Simulation summary

Task: estimate the LDA result for InAl2GaAs2Sb2 [Pm].
Answer: mixing energy relative to InGa3As2Sb2 and InAl3As2Sb2 in the Pm structure 4.546 meV atom⁻¹